Calculated properties

When Si: silicon with 2 C and 1 F added, structure 8f9d64 is calculated with r2SCAN meta-GGA, the E$_{rel}$ (start = 0) is -4.29 eV.